Calculated properties

Crystal	Space group	System	Method	Remark	Result
LaInGaAl2	Cmcm	-	rev-vdW-DF2	-	mean atomic volume 22.3 A^3/atom
SnPbTi₂O₆	I4mm, tetragonal	-	MACE-MPA-0+D3(BJ) (machine-learned potential)	-	Hill shear modulus 32.82 GPa; E_VRH 80.60 GPa; highest Γ-point phonon frequency of the simulation cell 809.3 cm⁻¹; excess enthalpy over a mechanical mixture of P4mm PbTiO₃ and P4mm SnTiO₃ -7.623 meV atom⁻¹; Voigt-Reuss-Hill Poisson ratio ν_VRH 0.228; isotropic aggregate VP 3.884 km/s
Pb3HgTe4	Cmmm	-	PET-MAD-S 1.6 (machine-learned potential)	-	formation enthalpy -0.39 eV atom⁻¹
Y3Ru2Ni	P4/mmm	+2% biaxial strain in the (110) plane, other dimensions held	HSE	-	frequency of the lowest Γ-point optical mode (negative values denote imaginary frequencies) 59.13 cm⁻¹
Ti₃Ir₂NiZn₃	P6̄2m, hexagonal	-	MACE-MPA-0 (machine-learned potential)	-	formation enthalpy -0.53 eV atom⁻¹
Pb3CdTe4	C2/m	-	GFN1-xTB (tight binding)	-	compression modulus 73 GPa
MgB2C2	I4/mcm	-	r²SCAN	-	formation enthalpy -0.13 eV atom⁻¹
Pb₅SnS₅Se	P3m1, trigonal	-	PET-MAD-S 1.6 (machine-learned potential)	-	formation enthalpy -0.66 eV atom⁻¹
Cd₂Zn₃Se₃Te₂	R3m, rhombohedral	-	HSE	-	calculated min. direct gap 0.927 eV; hole effective mass (harmonic mean over directions) 0.319 m0
Ag₂Ga₂S₃Te	P3m1, trigonal	-	rVV10	-	D(E) averaged from about 0.2 eV below to about 0.2 eV above EF 0.350 states/eV per atom
Ba₂PtCuSb₂	P6̄m2, hexagonal	-	HSE	-	elastic stiffness coefficient c33 76.85 GPa; elastic stiffness coefficient c44 26.20 GPa; Voigt-Reuss-Hill Poisson ratio ν_VRH 0.280; isotropic aggregate VP 3.563 km/s; shear sound speed (polycrystalline) 1.970 km/s; elastic Debye temperature θD 211.1 K
La₄Sc₄SeS	C2/m, monoclinic	at the lattice parameters of La₄Al₄SeS	r²SCAN	-	mean nearest-neighbor separation 2.849 Å; ⟨dNN⟩ (Sc site, 3-fold coordination) 2.893 Å
NaInSiO4	I-4	-	r²SCAN	-	frequency of the lowest Γ-point optical mode (negative values denote imaginary frequencies) 133.9 cm⁻¹; average high-frequency dielectric constant 2.661; static refractive index n(0) averaged over directions 1.631; refractive index difference ne − no 0.067
PtIrNi₂Si₂	P3m1, trigonal	-	GGA-PBEsol	-	room-temperature resistivity 13.6 uOhm cm
PbSi₇C₂Ge₆	Imm2, orthorhombic	uniaxially strained by +1.6% along [001]	r²SCAN	without LO-TO splitting	highest-frequency Γ mode without LO–TO splitting 626 cm⁻¹
VNbC₂	R3̄m, rhombohedral	-	GGA-PBEsol	-	in-plane ρ0 × λ (⊥ c) 8.487 10⁻¹⁶ Ω m²; ρ0λ along c 10.45 10⁻¹⁶ Ω m²
ZrTiC	P6̄2m, hexagonal	-	HSE	doubtful: it includes the strain energy of another functional's geometry	formation enthalpy -0.38 eV atom⁻¹
BaZrN2O8	P-3m1	-	PBEsol0	-	calculated band gap Eg 5.54 eV
HfTi₂NbN₄	Pmm2, orthorhombic	-	r²SCAN	-	mean atomic volume 10.4 A^3/atom
Ag₈CuNi	Cmmm, orthorhombic	-	r²SCAN	-	D(E) averaged from about 0.2 eV below to about 0.2 eV above EF 0.299 states/eV per atom
YNi₃Zn₂	P6/mmm, hexagonal	-	SevenNet-l3i5 (machine-learned potential)	without LO-TO splitting	highest-frequency Γ mode without LO–TO splitting 294 cm⁻¹
Sc₄CB	P2/m, monoclinic	-	HISS	-	D(E) averaged from about 0.2 eV below to about 0.2 eV above EF 0.569 states/eV per atom
magnesium metastannate	Cmcm, orthorhombic	-	HSE	without LO-TO splitting	highest-frequency Γ mode without LO–TO splitting 692 cm⁻¹
AlTeSe	P1	-	AM05	-	calculated min. direct gap 0.935 eV
Li₂ZnSnSTe₃	Cm, monoclinic	-	AM05	-	average electron effective mass 0.24 m0
WAl₃	P4/mmm, tetragonal	-	PET-OMat-S (machine-learned potential)	-	mean atomic volume 16.0 A^3/atom
TaHfWMo	P4mm, tetragonal	-	GGA-PBEsol	-	formation enthalpy -0.02 eV atom⁻¹
palladium monotelluride	P4₂/mmc, tetragonal	-	LDA	-	D(E) averaged from about 0.2 eV below to about 0.2 eV above EF 0.164 states/eV per atom; Fermi velocity averaged over the Fermi surface 6.990 10⁵ m/s
magnesium carbodiimide	R3̄m, rhombohedral	uniaxially strained by +1% along [0001]	r²SCAN	-	mean atomic volume 10.9 A^3/atom
Li₂BeSiTe₄	I4̄, tetragonal	at a pressure of 6 GPa	HSE	-	calculated band gap Eg 1.90 eV
Cd3Hg2SeTe4	R3m	-	Stillinger-Weber (force field)	-	Hill shear modulus 18.99 GPa; E_VRH 49.89 GPa; elastic stiffness coefficient c11 72.04 GPa; elastic stiffness coefficient c12 31.84 GPa; elastic stiffness coefficient c13 29.44 GPa; elastic stiffness coefficient c33 75.14 GPa
TiSiC2	P-4m2	-	PET-OMat-S (machine-learned potential)	-	formation enthalpy -0.04 eV atom⁻¹